DFT results

tetragonal Pb4HgS4Te in I4/m, No. 87
functional: MACE-MPA-0 (machine-learned potential)
modulus of rigidity (Hill average): 12.86 GPa
E_VRH: 30.15 GPa
elastic stiffness c11: 23.73 GPa
elastic stiffness c12: -3.63 GPa
elastic stiffness c13: 5.74 GPa
elastic stiffness c33: 123.9 GPa

YCrRh6 in P4/mmm
functional: PET-OMat-S (machine-learned potential)
modulus of rigidity (Hill average): 94.13 GPa
E_VRH: 240.1 GPa
elastic stiffness c11: 276.1 GPa
elastic stiffness c12: 140.3 GPa
elastic stiffness c13: 126.4 GPa
elastic stiffness c33: 264.2 GPa

orthorhombic Rb6O2ClBr in Cmmm, No. 65
functional: PBEsol
modulus of rigidity (Hill average): 9.05 GPa
E_VRH: 23.37 GPa
Poisson's ratio (Voigt–Reuss–Hill average): 0.291
longitudinal sound velocity v_l (polycrystalline): 2.962 km/s
transverse sound velocity v_t of the polycrystalline aggregate: 1.607 km/s

orthorhombic Sc3Sb2Se in Immm, No. 71
functional: PET-OMAD-S (machine-learned potential)
modulus of rigidity (Hill average): 41.73 GPa
E_VRH: 106.3 GPa
Poisson's ratio (Voigt–Reuss–Hill average): 0.273
longitudinal sound velocity v_l (polycrystalline): 4.912 km/s
transverse sound velocity v_t of the polycrystalline aggregate: 2.744 km/s
θ_D from the mean sound velocity: 320.6 K

cubic NbV4Co in F-43m, No. 216
functional: PET-OMat-S (machine-learned potential)
modulus of rigidity (Hill average): 49.69 GPa
E_VRH: 135.6 GPa
elastic stiffness c11: 222.9 GPa
elastic stiffness c12: 138.9 GPa
elastic stiffness c44: 55.57 GPa
Poisson's ratio (Voigt–Reuss–Hill average): 0.365

FeCo3Ni in Pmm2
functional: MACE-MPA-0 (machine-learned potential)
remark: not the ground state
modulus of rigidity (Hill average): 77.01 GPa
E_VRH: 200.9 GPa
maximum zone-centre vibrational frequency of the computational cell: 231.9 1/cm
Poisson's ratio (Voigt–Reuss–Hill average): 0.304
longitudinal sound velocity v_l (polycrystalline): 5.624 km/s
transverse sound velocity v_t of the polycrystalline aggregate: 2.982 km/s

orthorhombic Cs4SrCaMg2Bi4 in Ama2, No. 40
functional: SevenNet-0 (machine-learned potential)
remark: doubtful: it relaxed to a cell whose proportions differ from the given one's by over 8%
modulus of rigidity (Hill average): 7.81 GPa
E_VRH: 20.36 GPa
maximum zone-centre vibrational frequency of the computational cell: 184.1 1/cm
energy relative to the I-42m ordering: -4.614 meV atom⁻¹
Poisson's ratio (Voigt–Reuss–Hill average): 0.304
longitudinal sound velocity v_l (polycrystalline): 2.405 km/s

rhombohedral K5AgAs2 in R-3m, No. 166, on the lattice of Rb5AgAs2
functional: r2SCAN
modulus of rigidity (Hill average): 4.98 GPa
E_VRH: 13.03 GPa
elastic stiffness c11: 20.19 GPa
elastic stiffness c12: 9.98 GPa
elastic stiffness c13: 1.76 GPa

trigonal Cu7Au2 in P-31m, No. 162
functional: SevenNet-l3i5 (machine-learned potential)
modulus of rigidity (Hill average): 31.50 GPa
E_VRH: 88.63 GPa
elastic stiffness c11: 215.6 GPa
elastic stiffness c12: 150.5 GPa
elastic stiffness c13: 116.9 GPa
elastic stiffness c33: 229.2 GPa

Cd2Zn3Te5 in I-4m2
functional: Stillinger-Weber (force field)
modulus of rigidity (Hill average): 20.06 GPa
E_VRH: 52.88 GPa
elastic stiffness c11: 83.02 GPa
elastic stiffness c12: 29.13 GPa
elastic stiffness c13: 36.25 GPa
elastic stiffness c33: 67.70 GPa

trigonal CaScPd2As2 in P-3m1, No. 164
functional: PET-OMat-S (machine-learned potential)
modulus of rigidity (Hill average): 28.02 GPa
E_VRH: 75.36 GPa
elastic stiffness c11: 148.5 GPa
elastic stiffness c12: 77.37 GPa
elastic stiffness c13: 58.62 GPa
elastic stiffness c33: 84.83 GPa

orthorhombic MnFeCo2Pd4 in Pmm2, No. 25
functional: SevenNet-0 (machine-learned potential)
modulus of rigidity (Hill average): 42.41 GPa
E_VRH: 113.6 GPa
Poisson's ratio (Voigt–Reuss–Hill average): 0.339
longitudinal sound velocity v_l (polycrystalline): 4.238 km/s
transverse sound velocity v_t of the polycrystalline aggregate: 2.090 km/s
θ_D from the mean sound velocity: 289.9 K

Li2BaGeO4 in I-42m
functional: PBEsol
modulus of rigidity (Hill average): 36.08 GPa
E_VRH: 94.71 GPa
elastic stiffness c11: 141.9 GPa
elastic stiffness c12: 65.66 GPa
elastic stiffness c13: 57.83 GPa

orthorhombic Ru3PtPdNi7 in Fmmm, No. 69
functional: PET-OMat-S (machine-learned potential)
modulus of rigidity (Hill average): 83.66 GPa
E_VRH: 221.4 GPa
Poisson's ratio (Voigt–Reuss–Hill average): 0.324
longitudinal sound velocity v_l (polycrystalline): 5.319 km/s
transverse sound velocity v_t of the polycrystalline aggregate: 2.717 km/s
θ_D from the mean sound velocity: 391.5 K

rhombohedral NaSc2SbO6 in R3, No. 146, on the lattice of NaSc2BiO6
functional: SevenNet-0 (machine-learned potential)
modulus of rigidity (Hill average): 50.43 GPa
E_VRH: 128.7 GPa
elastic stiffness c11: 188.2 GPa
elastic stiffness c12: 77.65 GPa
elastic stiffness c13: 45.26 GPa
elastic stiffness c33: 159.8 GPa

La2MnIr3P4 in P-4m2
functional: SevenNet-0 (machine-learned potential)
modulus of rigidity (Hill average): 22.74 GPa
E_VRH: 63.50 GPa
elastic stiffness c11: 144.5 GPa
elastic stiffness c12: 110.4 GPa
elastic stiffness c13: 78.41 GPa
elastic stiffness c33: 114.4 GPa